## aqueous-phase reaction SiH3-SiH3 + OH⁻ (Si–Si cleavage, Si cluster model), 4 extra explicit H2O, [etchant] = 1 M, associative pathway
r2SCAN-D4/SMD//B3LYP-D4 results
remark: this method missed its lab check
Gibbs energy barrier at 25 °C (largest rise from the reactants or any minimum reached first): 50.4 kJ/mol
log10 of the Eyring rate per bond in s⁻¹ (25 °C, 1 mol/L of etchant): 4.0

## transition state for H diffusion into Si-terminated TaSi2(10-12), the least strongly bound of 9.8 H/nm² adsorbed atoms (10 per cell), the others staying on the surface, on the path between its preferred site in the top 2.15 Å and its preferred site 2.15 to 4.3 Å below the surface
rev-vdW-DF2 results
remark: the saddle leads to a state with another adatom moved
largest displacement of a host atom (in the cell, from all its H atoms together): 0.40 Å
strain energy of the host lattice (in the cell, from all its H atoms together): 1.56 eV

## monoclinic HfO2, vanadium dopant on a hafnium site, charge -2, spin 3/2, about C1 symmetry, nucleus: Hf with 7 O at 2.01 to 2.27 Å, 3.11 Å from the atom with the most spin
HSE results
remark: hardly checked against measurements for such a metal; the isotropic part lacks core polarization
isotropic ¹⁷⁷Hf hyperfine coupling a: 3.52 MHz
axial ¹⁷⁷Hf hyperfine coupling b (A∥ = a + 2b): 0.09 MHz

## Q³ α-cristobalite SiO2(101) surface (4.9 SiOH nm⁻²), band of the rock of CH3 bonded to Si (mixed with the antisymmetric Si-C stretch of CH3 bonded to Si; the 3rd highest in wavenumber of 3 such; 2 modes per cell) at the reacting site before the step O-SiMe3* + Sn(NMe2)4 → O-Sn(NMe2)3* + SiMe3(NMe2) (earlier: SiMe3(NMe2) binds at O-H and loses NMe2 as HNMe2), A_cell = 1.6 nm²
rev-vdW-DF2 results
remark: such values missed their lab check in r2SCAN+rVV10
harmonic wavenumber (intensity-weighted mean): 670 cm-1

## c-Si, Se_Si-O_i complex, most stable geometry for each charge state
r²SCAN results
relaxation volume (charge +1, Fermi level at the valence band top): 16.7 Å³
relaxation volume (charge +1, Fermi level at the conduction band bottom): 13.8 Å³
slope of the formation energy with tensile biaxial strain in the (001) plane (charge +1, Fermi level at the valence band top, minimum over orientations): -138 meV/%
slope of the formation energy with tensile biaxial strain in the (001) plane (charge +1, Fermi level at the valence band top, maximum over orientations): -107 meV/%
slope of the formation energy with tensile strain under uniaxial stress along [110] (charge +1, Fermi level at the valence band top, minimum over orientations): -112 meV/%
slope of the formation energy with tensile strain under uniaxial stress along [110] (charge +1, Fermi level at the valence band top, maximum over orientations): -17 meV/%

## a-In–Ga–Zn–O with cation ratio In:Ga:Zn = 4:1:1, O atom (bonded to 2 In and 1 Zn; 3.68 Å from the defect) at interstitial H (charge +1; as a hydroxyl; nearest metals In at 2.6 Å, In at 2.7 Å, In at 2.7 Å, In at 3.0 Å and In at 3.1 Å)
r²SCAN results
remark: such values missed their lab check; a learned potential made the glass; the sign means little, as η is near 1
quadrupole coupling C_Q of ¹⁷O: 5.01 MHz
field-gradient asymmetry η: 0.95

## atomic oxygen occupying a subsurface interstice of aluminum/ruthenium-terminated RuAl(110), weakest-bound of 8 O_ads per cell (10.5 nm⁻²) taken to its lowest-energy O_sub site ≤ 2.15 Å deep, the rest remaining O_ads
rev-vdW-DF2 results
largest displacement of a host atom (in the cell, from all its O atoms together): 0.99 Å
strain energy of the host lattice (in the cell, from all its O atoms together): 2.13 eV

## decomposition of surface-bound HCOOH to surface-bound CHOH and O on Mo(321) with 5.4 coadsorbed I atoms per nm², lateral cell area: 1.11 nm²
rev-vdW-DF2 results
remark: the layer rearranges into a higher form than its reference, and a lower one may exist
O-C distance in the transition state (breaking bond): 1.81 Å
magnitude of the transition state's imaginary frequency (rigid slab): 437 cm-1
net Bader charge on the adsorbate in the transition state: -1.19 e
zero-point correction to the forward barrier: -0.03 eV

## a-InGaZnO4, Ga atom (bonded to 5 O; 3.92 Å from the defect) at an O vacancy holding one H (charge -1; as H on metal; the missing O was bonded to 3 In and 1 Zn; nearest metals In at 1.7 Å, Zn at 1.7 Å, In at 2.1 Å, In at 2.5 Å and Ga at 3.6 Å)
LAK on r2SCAN geometries results
remark: such values missed their lab check; a learned potential made the glass; it may ionize in a larger cell; metals trap two of the electrons, and in HSE06 such forms are almost never as stable as charge +1
quadrupole coupling C_Q of ⁷¹Ga: -13.4 MHz

## β-PbF2(111), reaction Pb(py)* + 2 F* → Pb vacancy + PbF2(py)(g) (py = pyridine) at a top Pb atom (originally bonded to 7 F), 1.35 nm² cell
r2SCAN+rVV10 results
remark: not checked against measurements; the vacancy's form may be peculiar to r2SCAN+rVV10
desorption energy of the etch product: 2.49 eV

## a-In–Ga–Zn–O with cation ratio In:Ga:Zn = 2:1:3, O atom (bonded to 3 In and 1 Zn; 3.76 Å from the defect) (the higher in coupling of 2 such) at interstitial H (charge -1; as a hydroxyl; nearest metals Zn at 2.3 Å, Zn at 2.4 Å, Ga at 2.7 Å, Zn at 2.9 Å and Ga at 3.0 Å)
r²SCAN results
remark: such values missed their lab check; a learned potential made the glass; it may ionize in a larger cell; metals trap two of the electrons, and in HSE06 such forms are almost never as stable as charge +1
quadrupole coupling C_Q of ¹⁷O: 2.43 MHz
field-gradient asymmetry η: 0.79

## Sn substituting for Al at the Σ3 (111)[1-10] symmetric tilt grain boundary in CsCl-type IrAl, one solute atom per 0.62 nm²
RPBE results
remark: not checked against measurements; the fracture surfaces are metastable
Rice-Wang change in the work of separation per solute atom (negative if embrittling) (solute at its most stable site on either fracture surface): -1.14 eV

## near-interfacial H_i defect in the SiO2-on-4H-SiC(11-20) structure, 4.3 Å from interface 1 in a-SiO2, bonded to 1 O for q = +1 and to 1 Si for q = -1
HSE results
remark: one site in one model; its rebonding leaves an atom further out short of a bond; the H stays a proton, with its electrons on the stack's own atoms
net spin moment (charge state 0): 1 μB
length of the H atom's shortest bond, to O (charge state 0): 0.966 Å
intrinsic atomic orbital (IAO) charge of the H atom (charge state 0): 0.39 e
largest Hirshfeld spin of one atom, on Si (charge state 0): 0.45 μB

## non-polar orthorhombic (Pbcn) ZrO2 with Se on 3.12% of the anion sites, stress-free, Zr32O62Se2 cell
HSE06 on r2SCAN+rVV10 geometries results
remark: not checked against measurements
energy relative to the polar Pca21 phase: 6.1 meV per formula unit

## a single Ag adatom on Ta(110) under 3% of biaxial compression
RPBE results
remark: not checked against measurements
hopping diffusion barrier in the easiest direction: 0.221 eV

## fluorine substituting for oxygen in amorphous indium gallium oxide with In:Ga = 2:1, oxygen site, original nearest neighbors: Ga 1.84 Å, In 2.11 Å, In 2.20 Å
HISS results
remark: a learned potential made the glass; not checked against measurements; one site in one model
Fermi level, counted upwards from the conduction band minimum, at which the ion takes two electrons and parts into a neutral O vacancy and a distant ion (charge +1): 0.70 eV

## clean (-111)-oriented monoclinic ZrO2 surface, C atom (bonded to H, C and 2 Co) of intact adsorbed dicobalt hexacarbonyl tert-butylacetylene, surface concentration Γ = 0.75 nm⁻²
r2SCAN+rVV10 results
remark: at best metastable, as a reacted form is lower
bond length C-H: 1.08 Å
bond length C-C: 1.34 Å
shortest bond length C-Co: 1.91 Å
longest bond length C-Co: 2.02 Å
height above the adsorbate-free surface's top heavy atom: 4.4 Å

## GaN (0001) slab carrying 0.75 Cl per top Ga, ligand transfer Cl* + HCOOH → HCOO* + HCl, which hands HCOO to a top Ga atom (originally bonded to 3 N and 2 Cl), A = 1.05 nm² per surface cell
rev-vdW-DF2//r2SCAN+rVV10 results
remark: not checked against measurements; other bonds change too; the polar slab has an unscreened field; the product has a lower form
reaction energy (from the separated reactants to the separated products): 0.46 eV

## non-crystalline In-Ga oxide of metal composition In:Ga = 1:1, O atom (bonded to 2 In and 1 Ga; 2.62 Å from the defect) at an O vacancy holding one H (charge +1; as H on metal; the missing O was bonded to 1 In and 2 Ga; nearest metals Ga at 1.9 Å, In at 2.3 Å, Ga at 2.8 Å, In at 3.5 Å and In at 3.6 Å)
r²SCAN results
remark: not checked against measurements; a learned potential made the glass; without the cell's charged background, about 0.2 eV higher per unit of positive charge; with the core hole its sign may differ
initial-state O 1s binding-energy shift (relative to its element's mean in the defect-free film): -0.49 eV
initial-state O 1s binding-energy shift (relative to the same atom without the defect): 0.04 eV

## amorphous Ga-Zn oxide (Ga:Zn = 1:5), O atom (bonded to 2 Ga and 1 Zn; 3.20 Å from the defect) at an O vacancy holding two H (charge +2; as one H on metal and a hydroxyl; the missing O was bonded to 4 Zn; nearest metals Zn at 1.9 Å, Zn at 2.0 Å, Zn at 2.4 Å, Zn at 2.7 Å and Zn at 3.5 Å)
r²SCAN results
remark: not checked against measurements; a learned potential made the glass; without the cell's charged background, about 0.2 eV higher per unit of positive charge; with the core hole its sign may differ
initial-state O 1s binding-energy shift (relative to its element's mean in the defect-free film): 0.90 eV
initial-state O 1s binding-energy shift (relative to the same atom without the defect): 0.26 eV

## alpha-Al2O3 (space group R-3c, no. 167), vanadium dopant on an aluminum site, charge 0, spin 1, about C3 symmetry, nucleus: V with 6 O at 1.94 to 2.03 Å, part of the defect and with the most spin
r2SCAN on HSE06 geometries results
net spin on the atom (in its Voronoi cell): 1.816 electrons

## a single Fe adatom on W(211)
RPBE results
remark: the same calculation in r2SCAN+rVV10 missed its lab check on barriers
hopping diffusion barrier in the easiest direction: 0.511 eV
hopping diffusion barrier in the second easiest direction: 1.415 eV
barrier for exchange with a surface atom: 1.856 eV

## initially bare Si0.5Ge0.5(100), with buckled dimers (p(2×2)), after adsorbing 6.5 H per nm², removal of one surface atom as GeH(g), 1.23 nm² cell
r2SCAN+rVV10 results
remark: not checked against measurements; an upper bound; one random arrangement of the alloy
removal energy (at the easiest site found, with any ligands taken from the surface): 5.93 eV

## Mo2C (space group Pbcn), Be on Mo's site, rich limits set by the pure elements or spontaneous vacancies, ignoring other compounds
RPBE on r2SCAN geometries results
remark: not checked against measurements
solution energy (Mo-rich, Be from bulk Be): 1.24 eV
solution energy (C-rich, Be from bulk Be): 0.97 eV